First-principles data

RPBE on r2SCAN geometries gives Ir migration by the interstitial mechanism in HfC in Fm-3m (remark: not checked against measurements) an Em (3D) of 1.77 eV, a highest saddle-point energy along the Ir diffusion path relative to bulk Ir of 9.45 eV, a true interstitial energy above the ground-state configuration on a host lattice site of 0.88 eV and a migration barrier for purely interstitial diffusion, without occupying a host lattice site of 0.89 eV.

r2SCAN+rVV10//rev-vdW-DF2 predicts that the reaction 3/2 [RhCl(CO)2]2(g) + 11/2 SiH4(g) → Rh3Si4(s) + 3/2 SiCl2(g) + 6 CO(g) + 11 H2(g) (remark: this method missed its lab check, putting depositions too far uphill) has an electronic contribution to the reaction energy of -0.32 eV.

r2SCAN+rVV10 predicts that the band of the symmetric Ti-O stretch of O bonded to three Ru and Ti (mixed with the Ru-O stretch of O bonded to three Ru and Ti; one mode per cell) at the reacting site after the step TiCl4 → TiCl3* + Cl* on Ru(0001) with hcp-site O at one-quarter-monolayer coverage in a (2×2) arrangement (A_cell = 1.0 nm²) (remark: not checked against measurements; the product may have lower forms) has an infrared intensity I⊥ (per cell, field perpendicular to the surface plane) of 70 km/mol.

r2SCAN with HSE06 band edges predicts that Si at an interstitial site in monoclinic ZrO₂ (remark: a lower state may be missing; such peaks were too low in GaN) has a vertical emission energy for radiative hole capture by the +2 state of 1.67 eV.

binary-encounter-Bethe (BEB) theory on Hartree-Fock orbitals with an ωB97M-V threshold gives gaseous MnO2Cl (name: chlorodioxomanganese) (remark: not checked against measurements; its ionization threshold is unsure; Hartree-Fock's electronic state differs from DFT's, so it's rougher; a ground state's spin is unsure) an electron-impact ionization rate constant (Maxwellian EEDF, Te = 2 eV) of 7.8e-17 m³/s.

ωB97X-D3(BJ) gives the prereaction complex for gas-phase formation of Co(HCOO)Cl and HCl from CoCl₂ and HCOOH by protonolysis (quartet spin state) an entropy change from the isolated reactants at 298 K and 1 bar of -135.1 J/(mol K), a net Hirshfeld charge on the first reactant moiety of -0.15 e and a spin density summed over the first reactant's atoms of 2.94.

LAK on r2SCAN geometries gives a Ga atom (bonded to 5 O; to 4 O without the defect; 3.55 Å from the defect) at an O vacancy holding two H (charge 0; as two H on metals; the missing O was bonded to 1 In and 2 Ga; nearest metals Ga at 2.0 Å, In at 2.0 Å, Ga at 2.4 Å, Ga at 3.0 Å and Ga at 3.2 Å) in amorphous indium gallium oxide with an atomic In:Ga ratio of 1:5 (remark: such values missed their lab check; a learned potential made the glass) a quadrupole interaction constant C_Q of the ⁷¹Ga nucleus of 11.2 MHz.

r2SCAN+rVV10 + harmonic transition-state theory on rescaled rev-vdW-DF2 geometries and vibrations gives near-surface diffusion of atomic F into the Mo(111) slab (most weakly bound atom of a 5.8 atoms/nm² F adlayer (3 per cell), the rest remaining adsorbed, from its most stable subsurface site within 2.15 Å of the surface to its most stable site at a depth of 2.15–4.3 Å) (remark: not checked against measurements) a log10 of the rate coefficient in 1/s at 200 °C of 9.4, a log10 of the rate coefficient in 1/s at 300 °C of 10.0 and a log10 of the rate coefficient in 1/s at 400 °C of 10.4.

r2SCAN+rVV10 predicts that the band of the symmetric Si-O stretch of O bonded to two Si (mixed with the skeletal bend at Si bonded to C, Cl and two O; the higher in wavenumber of 2 such; 3 modes per cell) at the reacting site after the step O-H* + O-Si(nPr)Cl2* → (O)2Si(nPr)Cl* + HCl (earlier: Si(nPr)Cl3 binds at O-H and loses Cl as HCl) on a-SiO₂ (4.1 OH/nm²) (A_cell = 1.5 nm²) (remark: one small patch, and a learned potential made the glass; the product may have lower forms; less sure, as it couples to atoms that were held) has a fraction of the band's vibrational character from the assigned motion of 37 %.

rev-vdW-DF2 predicts that a 180°-rotated stack of CdI₂-type monolayer ZnBr₂ on monolayer SnSe₂ with AbC AcB registry (site letters run upward, cations lowercase and anions uppercase, layers constrained to equal in-plane lattice constants) (remark: not checked against measurements) has a vacuum-aligned VBM (upper-side vacuum) of -5.936 eV and a conduction band edge Ec relative to the vacuum level on the upper side of -5.260 eV.

HSE06 predicts that Ir on Al's site in wurtzite AlN in P63mc (charge 0, spin 1, about C3v symmetry, nucleus: Al with 4 N at 1.88 to 1.91 Å, 2.96 Å from the atom with the most spin, mean of 3 alike) has an e²qQ/h of ²⁷Al of -2.45 MHz, an EFG asymmetry parameter η of 0.03, a Voronoi spin population of the atom of 0.002 electrons and a d contribution to the site's PAW-sphere spin magnetisation of 0.001 electrons.

LAK on r2SCAN geometries gives an In atom (bonded to 5 O; 3.23 Å from the defect) at two interstitial H from a split H2 (charge 0; as one H on metal and a hydroxyl; the metals nearest to either H are In at 1.8 Å, Zn at 2.3 Å, In at 2.6 Å, In at 2.8 Å and In at 3.2 Å) in amorphous In-Zn oxide (In:Zn = 5:1) (remark: such values missed their lab check, which had only other elements; a learned potential made the glass) a QCC C_Q for In-115 of 208 MHz.

r²SCAN predicts that Os on In's site in bixbyite In2O3 in Ia-3 (on the In site with 6 O neighbours at a mean 2.18 Å, net spin 3 μB at charge +2 and 2 μB at charge +1) has a mass-weighted lattice relaxation ΔQ between the +2 and +1 charge states of 1.41 amu^½ Å and a max. atomic displacement, +2/+1 of 0.09 Å.

HISS gives a W vacancy near the interface of amorphous HfO2 on monolayer WSe2 (3.2 Å into the monolayer WSe2 from interface 1, at a site bonded to 6 Se) (remark: one site in one model; shallow levels aren't counted; the carrier is trapped on other atoms nearby; the defect moves or rebonds away from this site; a broken-symmetry spin state) a thermodynamically stable charge state for a Fermi energy at the VBM of single-layer WSe₂ of 2 e and a stable charge state with the Fermi level at the conduction band minimum of monolayer WSe₂ of -4 e.

rev-vdW-DF2 gives the elementary step *SiH₃N(C(CH₃)(NCH(CH₃)₂))(CH(CH₃)₂) → *iPr-amd + *SiH₃ on CoSi₂(110) (Co/Si-terminated) (iPr-amd: N,N'-diisopropylacetamidinate) (remark: this method missed its lab check; the path may rise further; it probably has a faster way to split; only an estimate, as no saddle converged) an ETS − E(gas-phase reactant) of -0.77 eV.

r2SCAN ΔSCF predicts that a Ga atom (neighbours O at 1.83, 1.83, 1.84 and 1.88 Å; nearest metal Ga at 2.91 Å) in a-In–Ga–Zn–O with cation ratio In:Ga:Zn = 3:2:1 (defect-free quenched configuration #3) (remark: not checked against measurements; a learned potential made the glass) has a Ga 2p XPS binding energy shift vs. the mean over Ga atoms in the defect-free film of -0.04 eV.

r2SCAN on r2SCAN+rVV10 geometries predicts that a C atom (in CH3O; bonded to 3 H and O) of the adsorbed product of the step OH* + MeOH → OMe* + H2O on hydroxylated wurtzite ZnO(0001), with 5.6 bridging OH per nm² (coverage 0.92 per nm²) (remark: the slab has an unscreened polarization field; the product may have lower forms) has a Bader atomic charge q(C) in the electronic ground state of 0.60 e, an atoms-in-molecules (AIM) charge on C with the core vacancy present and its charge counted of -0.54 e and a screening electrons gained by the adsorbate with the core hole (Bader count, which overstates charge transfer) of 0.19.

r2SCAN+rVV10 predicts that the added Al atom (originally bonded to 5 F) carrying 3 acnac (the surface has 3 F fewer; acnac = 4-iminopent-2-en-2-olate) on α-AlF₃(011̄2) with one extra AlF₃ formula unit (A = 1.92 nm² per surface cell) (remark: a state may be metastable; crowded by its periodic images) has a q_Bader(Al) of 2.60 e, a sum of the Bader charges of the ligands of -2.42 e, an outward shift of the Al atom of 0.74 Å, a smallest bond length linking the aluminum atom to the surface of 1.81 Å and a number of remaining Al–surface bonds of 1.

rev-vdW-DF2 predicts that an ordered monolayer of the phosphonic acid C6H2F5O3P (R-PO(OH)2 → RPO3H* + ½ H2, R = pentafluorophenyl) on clean platinum (111) surface (coverage 4.28 molecules nm⁻², 2 per surface cell) (remark: this kind of calculation missed its lab check; such tilts were far too large) has an average angle between the molecular tails and the surface normal of 17 deg.

PBEsol on HSE06 geometries gives B-site Mg adjacent to N-site C in cubic BN (charge +1, spin 1/2, about C1 symmetry, nucleus: C with 3 B at 1.52 to 1.61 Å, 1 N at 1.56 Å and 1 Mg at 1.92 Å, part of the defect, 3.23 Å from the atom with the most spin) (remark: probably depends on the cell's size) a ¹³C Fermi contact term a of 0.59 MHz, a b(¹³C) (where A∥ = a + 2b) of 2.82 MHz and a Voronoi spin population of the atom of 0.021 electrons.

HSE06 predicts that Hf-site Ti adjacent to Zr-site La in HfZrO₄ in Pc, #7 (polar orthorhombic phase, Hf and Zr in alternate (001) planes, charge 0, spin 1/2, about C1 symmetry, nucleus: O with 2 Zr at 2.05 to 2.18 Å and 1 Hf at 2.11 Å, 2.62 Å from the atom with the most spin) (remark: a lower, rearranged state exists; the sign means little, as η is near 1) has an electric quadrupole interaction constant eQV_zz/h of O-17 of 1.13 MHz and an EFG asymmetry parameter η of 0.92.

HSE06 gives Si-site Ti adjacent to Si-site P in 4H-SiC (most favourable atomic arrangement for each defect charge) (remark: not checked against measurements) a change in defect formation energy at -1.5% volumetric strain under hydrostatic deformation, charge state 0 of 98 meV, a change in defect formation energy at +1.5% volumetric strain under hydrostatic deformation, charge state 0 of -96 meV, a ΔE_form (-2% biaxial strain, (001) plane, q = 0) of 335 meV, a ΔE_form (+2% biaxial strain, (001) plane, q = 0) of -359 meV, a strain-induced shift in formation energy for the lowest-energy defect orientation, uniaxial stress along [100], -1% strain, q = 0 of 43 meV and a strain-induced shift in formation energy for the lowest-energy defect orientation, uniaxial stress along [100], +1% strain, q = 0 of -106 meV.

r²SCAN predicts that the Be–vacancy pair in diamond (C) (most favourable atomic arrangement for each defect charge) has a defect relaxation volume in charge state -1 at EF = E_VBM of 0.8 Å3, an Ω_rel for q = -1 with EF at the conduction-band minimum of 0.0 Å3, a biaxial strain coefficient of the defect formation energy ((001) plane, tensile positive), lowest value over all orientations, charge state -1, Fermi energy at the valence-band edge of -53 meV/%, a maximum dE_f/dε over defect orientations for biaxial tensile strain in the (001) plane, q = -1, EF at the VBM of -20 meV/%, a lowest slope of formation energy vs. tensile strain among defect orientations, uniaxial stress along [110], charge -1, Fermi level at the valence band maximum of -139 meV/% and a max. dE_f/dε over orientations (uniaxial stress ∥ [110], tensile ε > 0, q = -1, EF = E_VBM) of 87 meV/%.

r2SCAN+rVV10 gives a lone Pt adatom on 1.5% biaxially compressed Ti(0001) (remark: not checked against measurements) an Ea for hopping along the fast-diffusion direction of 0.188 eV.

r²SCAN predicts that O-site N adjacent to La-site Ge in hexagonal La₂O₃ in P3̄m1, #164 (most favourable atomic arrangement for each defect charge) (remark: not checked against measurements) has a defect relaxation volume in charge state +3 at EF = E_VBM of 6.1 Å3 and an Ω_rel for q = +3 with EF at the conduction-band minimum of 7.0 Å3.

r²SCAN predicts that an O vacancy holding one H in amorphous In-Si oxide (In:Si = 5:1) (11 sampled sites that can trap electrons, Fermi level at the conduction band minimum) (remark: a learned potential made the glass; not checked against measurements) has a fraction of sites with thermodynamically stable charge state +1 of 100 %.

BEEF-vdW on rescaled rev-vdW-DF2 geometries gives inward chlorine diffusion at TaSi₂(101̄2) (Si-terminated) (Cl areal density 1.0 nm⁻², initial state: most stable surface site, final state: most stable subsurface site no deeper than 2.15 Å) (remark: not checked against measurements; a host atom moved far off its site; the saddle leads to a state with a displaced host atom) an overall ΔE‡ (no ZPE correction) of 7.07 eV.

B3LYP-D4/C-PCM predicts that the second transition state for cleavage of the Si-N bond in the silicon nitride cluster model SiF₃-N(SiH₃)₂ by aqueous OH⁻ (2 further explicit waters, etchant at 1 mol/L, associative path; at this point: Si-N breaks and 2 H transfers) has an internuclear distance of the scissile Si–N bond to the leaving group of 1.985 Å and an unsigned wavenumber of the imaginary mode of 436 1/cm.

optB88-vdW//rev-vdW-DF2 predicts that an adlayer of vtms on Al/Cu-terminated θ-CuAl2(101) (1.41 nm² cell, vtms: vinyltrimethylsilane, SiC5H12) (remark: not checked against measurements) has an integral adsorption energy per adsorbate at 0.7 nm⁻² (negative if bound) of -0.98 eV, an integral adsorption energy per adsorbate at 1.4 nm⁻² (negative if bound) of -0.96 eV, an integral adsorption energy per adsorbate at 2.1 nm⁻² (negative if bound) of -1.01 eV and an integral adsorption energy per adsorbate at 2.8 nm⁻² (negative if bound) of -1.00 eV.

r2SCAN ΔSCF on r2SCAN+rVV10 geometries gives a C atom (bonded to 3 C, and to Pd of the surface) of intact adsorbed Ru(EtCp)2 on bare Pd(111) surface (surface concentration Γ = 0.95 nm⁻²) (remark: not checked against measurements; partly dissociated, with a bond stretched by over 18%) a core-level C 1s binding-energy shift (relative to C bonded to 3 C and Ru in gaseous Ru(EtCp)2, after adding the adsorbate-free surface's work function) of -0.67 eV, an initial-state part of the C 1s shift (relative to C bonded to 3 C and Ru in gaseous Ru(EtCp)2, after adding the adsorbate-free surface's work function) of 1.98 eV and a final-state (screening) part of the C 1s shift (relative to C bonded to 3 C and Ru in gaseous Ru(EtCp)2, after adding the adsorbate-free surface's work function) of -2.65 eV.

LDA predicts that wz-Al₀.₇₅Sc₀.₂₅N:Zn,Hf with 2.08% Zn and 2.08% Hf as percentages of all cation sites (fully relaxed, one Al₃₄Sc₁₂HfZnN₄₈ SQS, lowest unconstrained polarization switching pathway found for 48 f.u.) (remark: not checked against measurements) has a ferroelectric switching barrier of 68.2 meV per formula unit.

RPBE on r2SCAN+rVV10 geometries predicts that a Pca2_1 Hf₀.₅Zr₀.₅O₂(001) ferroelectric capacitor with Si-terminated CoSi₂(001) electrodes under short-circuit boundary conditions (8 cation planes thick, ordered alloy, fluorite-type CoSi2 strained to fit the film, abrupt single-domain model, polarization counted from cubic fluorite, with 1/2 O added and 1/2 H added for each outermost cation at its top interface) (remark: not checked against measurements; the electrode is strained by up to 5.1%; an electrode reconstructed; electrons in the film probably pin an interface's barrier) has an up-minus-down polarization difference in n-type SBH, averaged over both electrodes of -1.02 eV.